Computed values

* regular Ge-Ge bond with 2 added F atoms near the nitrided GeO$_2$/Ge(001) interface, 1.1 Å on the germanium side of interface no. 2: HSE (remark: one site in one model; includes a wider rearrangement of the stack; not checked against measurements) E$_B$ (positive = exothermic binding) from 2 atomic F, same charge +2 on both sides of the reaction 7.47 eV
* am-InGaZnO$_4$ with a surface OH concentration of 6.9 per nm², surface Ga atom (bonded to 4 O, and to N of the adsorbate; 1.0 Å below the adsorbate-free surface's top heavy atom) beside the adsorbed product of the step O-Hf(NMe2)3* + H2O → O-Hf(NMe2)2(OH)* + HNMe2 (earlier: Hf(NMe2)4 binds at O-H and loses NMe2 as HNMe2), surface concentration Γ = 0.86 nm⁻²: PBEsol ΔSCF on r²SCAN+rVV10 geometries (remark: its lab check passed, but had no case like this; one small patch, and a learned potential made the glass; the surface is metastable, as it has a lower form; the product may have lower forms) ΔE$_B$(Ga 2p3/2) relative to the substrate line 0.11 eV